First-principles data

MACE-MPA-0 (machine-learned potential) run on Cu2Si [No. 189] finished: Voigt–Reuss–Hill shear modulus = 31.97 GPa, Hill Young's modulus E_H = 88.24 GPa, elastic stiffness c11 = 188.3 GPa, elastic stiffness c12 = 116.8 GPa, elastic stiffness c13 = 80.49 GPa, elastic stiffness c33 = 177.5 GPa
PET-MAD-S 1.6 (machine-learned potential) run on CaInAlCl6 [P312] finished: Voigt–Reuss–Hill shear modulus = 6.09 GPa, Hill Young's modulus E_H = 16.61 GPa, elastic stiffness c11 = 39.49 GPa, elastic stiffness c12 = 24.63 GPa, elastic stiffness c13 = 13.69 GPa, elastic stiffness c33 = 19.14 GPa
MACE-MPA-0 (machine-learned potential) run on CdHg2In3Sb3Se3 [No. 8] finished: Voigt–Reuss–Hill shear modulus = 15.02 GPa, Hill Young's modulus E_H = 39.96 GPa, VRH Poisson's ratio = 0.330, aggregate compressional wave velocity V_P = 3.140 km s⁻¹, transverse acoustic velocity v_T in polycrystalline form = 1.581 km s⁻¹, Debye temperature from elastic constants = 163.5 K
PET-MAD-S 1.6 (machine-learned potential) run on Al5Sn [No. 65] finished: Voigt–Reuss–Hill shear modulus = 18.19 GPa, Hill Young's modulus E_H = 50.68 GPa, VRH Poisson's ratio = 0.393, aggregate compressional wave velocity V_P = 5.102 km s⁻¹, transverse acoustic velocity v_T in polycrystalline form = 2.143 km s⁻¹, Debye temperature from elastic constants = 276.8 K